DFT results

Crystal, Symmetry, System, Method, Remark, Result
GaZn₄Au, "P4/mmm, #123", "Ge on the Ga site (Ge_Ga), 1 of 4 replaced", r2SCAN+D3(BJ), -, mean density of states in a window of roughly ±0.4 eV centred on EF 0.224 states/eV per atom
Sn₂Zn₂LaMg₂, -, "(112̄0) thin film, around 9 Å in thickness, indices relative to the ordered structure's axes, outermost Mg exchanged for In", PBEsol, -, E_vac − EF 3.87 eV
Cu₂Au₅(001) surface, "C2/c, #15", d_slab = 10.9 Å, PBEsol, "doubtful: the cells may differ in a second way, such as a distortion that only some of them made, so their differences needn't come from the stated change", E_vac − EF 5.07 eV
BiK₂Rb, "P6̄m2, #187", -, PBEsol, without LO-TO splitting, highest phonon wavenumber at q = 0 (without LO–TO splitting) 119 cm⁻¹
SnGa₆(101) surface, "P4/nbm, #125", d_slab = 7.1 Å, PBEsol, -, mean density of states in a window of roughly ±0.2 eV centred on EF 0.353 states/eV per atom
Ag₂Ni₃Co₅, "P3m1, #156", "Cd on the Ag site (Cd_Ag) (next to 6 Ag, 3 Co and 3 Ni), dopant: Cd, 12.5%", PBEsol, -, mean density of states in a window of roughly ±0.4 eV centred on EF 1.003 states/eV per atom; spin polarization near EF -63.92 %; net spin magnetic moment per cell 41.22 μB; maximum site-projected spin moment 1.748 μB
Ir₆MoTa₅, "Cm, #8", dopants on nearby sites, SCAN+rVV10, -, mean density of states in a window of roughly ±0.4 eV centred on EF 0.671 states/eV per atom
FeMoCo16, C2/m, -, PET-OMat-S (machine-learned potential), -, ΔHf 0.04 eV per atom
Al₂MoNb₂, "P1̄, #2", -, PET-OMAD-S (machine-learned potential), -, average volume per atom 16.1 Å³/atom
AgBS₂(100) surface, "P2₁, #4", d_slab = 13.0 Å, LDA, -, E_vac − E_VBM 5.91 eV
K3H2F, Immm, "(100) surface, 7.7 Å film", PBEsol, -, surface energy σ 0.34 J/m2
Zn₅Ni₂La, "Immm, #71", -, PET-OMat-S (machine-learned potential), -, compression modulus 80 GPa
Sc3RuGa2AlZn2, Amm2, -, PBEsol, -, mean density of states in a window of roughly ±0.4 eV centred on EF 0.752 states/eV per atom; shear modulus (VRH average) 41.72 GPa; VRH Young's modulus 109.9 GPa; largest normal-mode wavenumber at the simulation cell's Brillouin-zone center 316.9 cm⁻¹; alloy formation enthalpy from the P6̄2m parent compounds Sc₃RuGa₂Al₃ and Sc₃RuGa₂Zn₃ -0.101 meV per atom; Poisson's ratio (Voigt–Reuss–Hill average) 0.317
AuTe₂Cl(010) surface, "Cm, #8", d_slab = 8.0 Å, HSE06, -, E_vac − E_VBM 6.08 eV
Al₁₀GaInSb₂As₁₀, "Fmm2, #42", -, MACE-MPA-0 (machine-learned potential), -, ΔHf -0.40 eV per atom
Ga₇Te₁₀, "R32, #155", "Ni on the Ga site (Ni_Ga) (site 1 of 3), 1 of 14 replaced", LDA, doubtful: it includes the strain energy of another functional's geometry, substitution energy 1.45 eV
BiLi₂RbCl₆, "R3̄, #148", "Sb on the Bi site (Sb_Bi), 1 of 4 replaced", PET-OMat-S (machine-learned potential), -, substitution energy 0.55 eV
A15 V3Sn, Pm-3n, -, BEEF-vdW, -, mean density of states in a window of roughly ±0.4 eV centred on EF 1.424 states/eV per atom
WAs₂, "C2/m, #12", "Ga on the W site (Ga_W), 1 of 12 replaced", r2SCAN, -, "lattice parameter along the a axis 9.150 Å; b-axis lattice constant 3.457 Å; c-axis lattice parameter 7.606 Å; ⟨dNN⟩ (dopant site, 11-fold coordination) 2.916 Å; per-atom volume change ΔV/V0 1.786 %"
ordered In₀.₂₅Ga₀.₂₅Al₀.₅N, "P3m1, #156", "C on the N site (C_N) (site 7 of 8), 1 of 24 replaced", LDA, "doubtful: the moment doesn't fit the electron count, so bands are partly filled on this k-mesh", net spin magnetic moment per cell 0.750 μB; maximum site-projected spin moment 0.364 μB
SnFe₃(111) surface, "Pm3̄m, #221", d_slab = 8.6 Å, r2SCAN, -, mean density of states in a window of roughly ±0.2 eV centred on EF 0.802 states/eV per atom; spin polarization near EF -45.77 %; maximum site-projected spin moment 2.869 μB
La2ZnPtO6, P21/c, "(010) surface, 5.7 Å film", MACE-MPA-0+D3(BJ) (machine-learned potential), -, surface energy σ 1.44 J/m2
Sn₄AuIr(101) surface, "P4/mmm, #123", d_slab = 7.5 Å, HISS, doubtful: it includes the strain energy of another functional's geometry, surface energy σ 0.60 J/m2
BeZn2TeSe2, Cm, -, HSE06, -, average distance d_avg from Te to the 4 nearest atoms 2.532 Å; average distance d_avg from Se to the 4 nearest atoms 2.428 Å